Calculated properties

With rigid-ion Morse (force field), we obtain for SrCaTi2O6 (Cmcm, orthorhombic) ((010) biaxial strain, ε = -2.25%) a strain energy of 9.355 meV atom⁻¹ and a mean in-plane stress (negative in compression) of -5.735 GPa.

With PET-MAD-S 1.6+D3(BJ) (machine-learned potential), we obtain for In2Ga2Se3Te (P3m1, trigonal) an elastic stiffness coefficient c44 of 9.14 GPa and a νH of 0.262.